Simulation summary

Co7Ru (space group Im-3m) was studied in LDA, where its average DOS within approximately ±0.2 eV of the Fermi level equals 1.783 states/eV per atom, its degree of spin polarisation around EF equals -53.79 % and its largest single-site spin moment (m_max) equals 1.605 μB.